First-principles data

The reaction Ti-O + CH3OH → Ti-OCH3 + H-O of one molecule with one Ti-O bond in amorphous TiO2 (at one 1.97 Å bond picked as typical, with the attacked Ti bonded to 6 O, and the leaving O to 3 Ti at angles of 102° and 145° to the bond, in the product) was studied in r2SCAN+rVV10 (remark: a learned potential made the glass; other bonds change too; the attacked bond doesn't fully break), where its distance from the attacked Ti to the leaving O equals 2.10 Å, its distance from the attacked Ti to the molecule's O equals 1.95 Å, its distance from the molecule's O to the transferred H equals 2.27 Å and its distance from the leaving O to the transferred H equals 1.03 Å.